Computed values

Pd₂Al₃ in No. 164, free-standing [2-1-10] nanowire (d = 1.2 nm), 30 atoms/cell, cell formula Al₁₈Pd₁₂ by r2SCAN -> electronic density of states at the Fermi energy, N(EF) 0.331 states/(eV atom)